According to rev-vdW-DF2, (CH3)2NNH2 adsorbed on Rh(111) precovered with 1.9 (MeCp) per nm² (1.57 nm² cell) has a shortest bond from adsorbate N to surface Rh of 2.22 Å, a C-N bond length within the adsorbate of 1.48 Å and a N-N bond length within the adsorbate of 1.46 Å.